Simulation summary

Crystal & Symmetry & Case & Functional & Remark & Result & experimental value \\
\hline
Ti2RhSi2 & #127 & (1 0 0) facet, 6.1 Å thin film & HSE06 & doubtful: it includes the strain energy of another functional's geometry & surface energy σ 2.5 J m⁻² & - \\
SrAgIn2Sn & #107 & - & r2SCAN & - & bulk modulus B_0 49 GPa & - \\
LaZnAl & #12 & neutral vacant Al site, 24-site supercell & r2SCAN & - & DOS within ~0.4 eV of E_F 0.580 states/eV per atom & - \\
RhPt3Cu12 & #123 & Ni substituting for Cu (site 3 of 5), dopant: Ni, 8.33% & TPSS & - & DOS within ~0.4 eV of E_F 0.755 states/eV per atom & - \\
Ag2Cr2TiSe6 & P-31m & - & MACE-MPA-0 (machine-learned potential) & - & arithmetic mean of the Voigt and Reuss shear moduli 9.73 GPa; E_VRH 27.61 GPa; C11 87.59 GPa; C12 40.50 GPa; C13 46.41 GPa; C33 69.12 GPa & - \\
Sb2OSSe & #12 & nanosheet, thickness 1 layer & r2SCAN+D3(BJ)-ATM & - & formation enthalpy -0.6 eV atom⁻¹ & - \\
Sn3AsTe2 & #12 & - & LDA & - & DOS within ~0.2 eV of E_F 0.506 states/eV per atom & - \\
Y2Pt6P & #166 & (0001) facet, 17.0 Å thin film & PBEsol & - & work function 4.9 eV & - \\
PtRh2S4 & #141 & Se substituting for S, substitution level 1/16 & HSE06 & - & DOS within ~0.4 eV of E_F 0.407 states/eV per atom & - \\
MgIr2Sn2 & #164 & (11-20) facet, 8.9 Å thin film & vdW-DF-cx & doubtful: it includes the strain energy of another functional's geometry & surface energy σ 1.3 J m⁻² & - \\
AgPd11Cu4B2 & #6 & distant pair & HSE06 & doubtful: the cells may differ in a second way, such as a distortion that only some of them made, so their differences needn't come from the stated change & DOS within ~0.4 eV of E_F 0.263 states/eV per atom & - \\
Sr2AgZn & #123 & (1 1 0) facet, 5.4 Å thin film & HSE06 & - & calculated band-gap energy 0.0 eV & - \\
TaMoS4 & #1 & - & r2SCAN+D3(BJ) & - & lattice constant a 5.633 Å; cell length b 6.334 Å; lattice constant c 6.517 Å & - \\
La2AgCu & Pmc21 & (110) surface, 7.3 Å film & WC & - & work function 3.2 eV & - \\
FeIr3Rh12 & #123 & - & r2SCAN+rVV10 & - & formation enthalpy 0.0 eV atom⁻¹ & - \\
KN2O2SF5 & P21/m & Cl substituting for S, 1 in 4 & HSE06+D3(BJ) & - & calculated max. energy gap near E_F 3.063 eV; calculated energy gap between occupied and unoccupied states 3.063 eV; total magnetic moment per cell 1 Bohr magnetons; maximum site-projected spin moment 0.437 Bohr magnetons & - \\
In4GaAs2Sb3 & #44 & (1 0 0) facet, 6.7 Å thin film & PBEsol & doubtful: the gap is so narrow that the bands may be crossed or inverted & calculated smallest direct gap 0.419 eV & - \\
Ca3MgPd8 & #8 & neutral Mg antisite on the Pd site (site 3 of 4), 36-site supercell & TM & - & DOS within ~0.4 eV of E_F 0.505 states/eV per atom & - \\
YRhAu2 & I-4m2 & (100) surface, 10.4 Å film & r2SCAN & - & work function 3.8 eV & - \\
CrHfCN & P3m1 & neutral Cr vacancy (site 3 of 3), 48-atom cell, from the pure elements & r2SCAN & - & formation enthalpy 4.2 eV & - \\
Sn3S4Se2 & #12 & nanosheet, thickness 1 layer & HSE06@PBE & - & valence band maximum below the vacuum level 6.7 eV & - \\
Sc6As2Te3Se & #12 & neutral Se antisite on the As site, 36 atoms per supercell, pure elements as reference & LDA & doubtful: it includes the strain energy of another functional's geometry & formation enthalpy -0.4 eV & - \\
hcp Ni & - & (10-11) facet, 5.6 Å thin film & vdW-DF2 & - & surface energy σ 1.9 J m⁻² & Ni (Fm-3m): mean surface energy 2.385 J/m² (high temperature, printed temperature unit doubtful) \\
BaSn2O3 & #5 & neutral native Sn interstitial, 36 atoms per supercell, pure elements as reference & LDA & doubtful: it includes the strain energy of another functional's geometry & formation enthalpy 1.9 eV & - \\